Simulation summary

r2SCAN on HSE06 geometries predicts that a defect pair of an Al vacancy and a N substitutional on O in sapphire (Al2O3) (charge -1, spin 1/2, about C1 symmetry, nucleus: Al with 5 O at 1.82 to 2.02 Å and 1 N at 2.00 Å, 2.0 Å from the atom with the most spin) has a ²⁷Al nuclear quadrupole coupling constant (NQCC) of 3.19 MHz and a Voronoi spin population of the atom of -0.002 electrons.
r2SCAN on HSE06 geometries predicts that interstitial N in wurtzite AlN (P63mc) (charge 0, spin 1/2, about Cs symmetry, nucleus: Al with 4 N at 1.83 to 1.88 Å, 1.83 Å from the atom with the most spin) has a ²⁷Al nuclear quadrupole coupling constant (NQCC) of 8.73 MHz and a Voronoi spin population of the atom of -0.004 electrons.